Computed values

The sodium vacancy in beta-NaBH₄ (P4₂/nmc) was studied in HSE06, where its transition level above valence band (+1/-1) equals 2.79 eV and its transition level below conduction band (+1/-1) equals 4.83 eV.
Within r2SCAN with HSE06 band edges, a substitutional nitrogen impurity at the oxygen site in Sc₁₁Nb₃O₂₄ (P1) (site 1a at 0.44 0.84 0.76) is found to have a transition level above valence band (+3/+2) of 0.88 eV and a transition level below conduction band (+3/+2) of 3.64 eV.
Within HSE06, the calcium vacancy in Ca₂TiSnSi₂O₁₀ (P-1) is found to have a transition level above valence band (-1/-2) of 1.56 eV and a transition level below conduction band (-1/-2) of 3.49 eV.
The lead vacancy in PbSnTe₂ (R-3m) was studied in r2SCAN+rVV10 with HSE06 band edges, where its transition level above valence band (0/-1) equals 0.00 eV, its transition level below conduction band (0/-1) equals 0.66 eV, its transition level above valence band (-1/-2) equals 0.00 eV and its transition level below conduction band (-1/-2) equals 0.65 eV.
Within HSE06, a substitutional aluminum impurity at the zinc site in ZnO (F-43m) (remark: further charges may be stable) is found to have a transition level above valence band (+1/0) of 2.37 eV and a transition level below conduction band (+1/0) of 0.03 eV. In the lab, ZnO (P63mc) shows a defect level below the conduction band of 52 meV (for Al, donor, Zn site).
Copper in an interstitial position in PtS (P4₂/mmc) was studied in r2SCAN with HSE06 band edges, where its transition level above valence band (+1/0) equals 1.63 eV and its transition level below conduction band (+1/0) equals 0.02 eV.
Al vacancy in Al2SbAs (I-42d) was studied in HSE06 (remark: further charges may be stable), where its transition level above valence band (+1/-1) equals 0.51 eV, its transition level below conduction band (+1/-1) equals 1.32 eV, its transition level above valence band (-1/-2) equals 0.93 eV, its transition level below conduction band (-1/-2) equals 0.90 eV, its transition level above valence band (-2/-3) equals 1.39 eV and its transition level below conduction band (-2/-3) equals 0.44 eV.
Cl on O's site in Ga2O3 (Pbcn) (site 8d at 0.15 0.39 0.4) was studied in HSE06, where its transition level above valence band (+1/0) equals 4.28 eV and its transition level below conduction band (+1/0) equals 0.01 eV.
Within r2SCAN with HSE06 band edges, a substitutional boron impurity at the tin site in half-Heusler ScAuSn is found to have a transition level above valence band (0/-1) of 0.03 eV and a transition level below conduction band (0/-1) of 0.28 eV.
Within HSE06, the boron vacancy in Ba₂Sc₂(B₂O₅)(BO₃)₂ (C2/c) (site 8f at 0.05 0.33 0.91) is found to have a transition level above valence band (-1/-3) of 2.81 eV and a transition level below conduction band (-1/-3) of 2.51 eV.
Within HSE06, N on B's site in w-BN (P63mc) is found to have a transition level above valence band (-1/-2) of 5.02 eV and a transition level below conduction band (-1/-2) of 1.51 eV.
Hydrogen in an interstitial position in SrS₂ (I4/mcm) was studied in r2SCAN with HSE06 band edges, where its transition level above valence band (0/-1) equals 0.63 eV and its transition level below conduction band (0/-1) equals 1.72 eV.
Within PBE0, a substitutional silicon impurity at the scandium site neighboring a substitutional silicon impurity at the scandium site in bixbyite Sc₂O₃ is found to have a transition level above valence band (+3/+2) of 1.00 eV, a transition level above valence band (+2/0) of 5.29 eV and a transition level above valence band (0/-2) of 5.49 eV.
A substitutional aluminum impurity at the silicon site in α-quartz SiO₂ (P3₂21) was studied in PBE0, where its transition level above valence band (+1/0) equals 0.56 eV and its transition level above valence band (0/-1) equals 1.71 eV.
Within HSE06, a bromine antisite on the oxygen site in TbBi₂O₄Br (P4/mmm) (remark: 4f levels left out) is found to have a transition level above valence band (+1/0) of 2.27 eV and a transition level below conduction band (+1/0) of 0.00 eV.
The nitrogen vacancy in BaSiN₂ (Cmce) (site 8f at 0 0.1 0.42) was studied in DD-RSH-CAM, where its transition level above valence band (+3/+2) equals 0.70 eV, its transition level below conduction band (+3/+2) equals 4.09 eV, its transition level above valence band (+2/+1) equals 1.02 eV, its transition level below conduction band (+2/+1) equals 3.77 eV, its transition level above valence band (+1/0) equals 3.46 eV and its transition level below conduction band (+1/0) equals 1.34 eV.